Computed values

The reaction Ge2H6(g) → GeH3* + GeH3* (dissociative adsorption; the two halves go to facing atoms of two dimer rows) at whichever two nearby dimer atoms give the lowest path (bare Si and bare Si) on clean strained Si(001)-(2×1), ε_∥ = +1.5% (surface supercell of 2.44 nm²) was studied in r2SCAN+rVV10 (remark: the path was followed in a higher electronic state), where its smaller of the two new germanium–silicon bond lengths in the product structure equals 2.38 Å and its length of the longer of the two newly formed Ge–Si bonds in the product equals 2.38 Å.